Simulation summary

When glassy TiO₂-WO₃-SiO₂-Nb₂O₅ (23.4 mol% WO₃, 16 mol% SiO₂ and 6.4 mol% Nb₂O₅, balance TiO₂) is calculated with r2SCAN+rVV10 (remark: a learned potential made the glass), the ⟨Z*⟩ of Nb is 6.34 e, the ⟨Z*⟩ of O is -2.33 e, the ⟨Z*⟩ of Si is 4.15 e, the ⟨Z*⟩ of Ti is 5.20 e and the ⟨Z*⟩ of W is 5.91 e.
We ran r2SCAN+rVV10 on glassy Al₂O₃-SiO₂-HfO₂-TiO₂ (27.5 mol% SiO₂, 24.8 mol% HfO₂ and 17 mol% TiO₂, balance Al₂O₃) (remark: a learned potential made the glass) and found that its minimum thermal conductivity κ_min at 300 K from the Cahill model is 1.2 W/mK, its Cahill-Pohl minimum thermal conductivity at high temperature is 1.4 W/mK, its longitudinal sound velocity is 6.11 km/s and its shear wave speed is 3.31 km/s.